Computed values

SiI2OH* dissociation to SiI2* + OH* on Mo3Si(110)-Si was studied in RPBE//rev-vdW-DF2, where its activation energy (Ea) relative to the adsorbed reactant state equals 0.89 eV. V_O–H complex with a single H in a-InGaZnO4 (quenched at 3 K/ps) was studied in r²SCAN (remark: a learned potential made the glass; not checked against measurements; in r2SCAN it would probably ionise first at some sites), where its standard deviation of the easiest single hop's barrier height over sites, for H hopping from metal to metal in charge state +1 equals 0.71 eV and its standard deviation over sites of the lowest single-hop barrier, charge +1, from H on metal to a hydroxyl equals 0.26 eV. the gas-phase reaction AlMe2Cl(py) → AlMe2Cl + pyridine (py: pyridine) was studied in a collision-limit estimate on r2SCAN-D4//PBE0-D3(BJ) (remark: not checked against measurements), where its upper-limit estimate of log10(k∞ / s⁻¹) at T = 200 °C equals 4.6, its upper-limit estimate of log10(k∞ / s⁻¹) at T = 300 °C equals 7.0 and its upper-limit estimate of log10(k∞ / s⁻¹) at T = 400 °C equals 8.7. SiHI2 adsorbed on Si-terminated PtSi(011) (axes b < a < c) was studied in rev-vdW-DF2 (remark: this method missed its lab check), where its formation energy relative to HI(g), SiH4(g) and H2(g) equals -2.64 eV. A C atom (bonded to H and 2 C; one of 5 alike) of intact adsorbed aniline on clean NiAl(110) (at a coverage of 1.08/nm²) was studied in PBEsol ΔSCF on r2SCAN+rVV10 geometries (remark: its lab check passed, but had no case like this), where its C 1s core-electron binding energy (CEBE) from EF on a scale anchored to one measured line equals 284.68 eV. tetragonal TiH2 (relaxed using the r2SCAN functional) was studied in r2SCAN + Boltzmann transport with a constant mean free path (remark: this method missed its lab check; the bands' parts of the mean Hall coefficient nearly cancel, so unequal scattering could change even its sign), where its low-field Hall coefficient R0 for H ∥ a at T = 295 K equals -1.00 ×10⁻¹⁰ m³/C, its ordinary Hall resistivity per unit field ρH/B at 295 K for weak B along c (negative for electron-like conduction) equals -6.18 ×10⁻¹⁰ m³/C and its orientationally averaged weak-field ordinary Hall coefficient at 295 K equals -2.73 ×10⁻¹⁰ m³/C. SiCl4 adsorbed on bare rutile TiO2(110) (coverage 0.87 per nm², intact) was studied in RPA@PBEsol//r2SCAN+rVV10 (remark: not checked against measurements; depends on the slab's thickness; at best metastable, as a reacted form is lower in r2SCAN+rVV10), where its adsorption energy E_ads (negative = exothermic) equals -0.58 eV. the reaction W((CH3)3CN)2(N(CH3)2)2* → W(CH3C(CH2)(CH3)N)((CH3)3CN)(N(CH3)2)2* + H* on W(110) was studied in rev-vdW-DF2 (remark: this method missed its lab check), where its activation energy (Ea) relative to the adsorbed reactant state equals 0.55 eV and its transition-state energy relative to the gas-phase reactant equals -4.03 eV.